Computed values

| formula | symmetry | theory | result |
|---|---|---|---|
| SnInTe₂ | No. 166 | r²SCAN, intrinsic part, bands filled at 300 K | spin Hall conductivity in r2SCAN 43 ħ/e S/cm |
| UBa₂As₃(101̄) slab | No. 12 | DFT (r2SCAN) | ionization potential 3.67 eV |
| MnRb₃F₇ | No. 127 | hybrid DFT (HSE06) | calculated least direct gap 4.38 eV; density 3.77 g/cm³; energy above competing phases 5 meV/atom |
| NbNaO₂ | No. 194 | r²SCAN+rVV10 | calculated band gap 1.73 eV |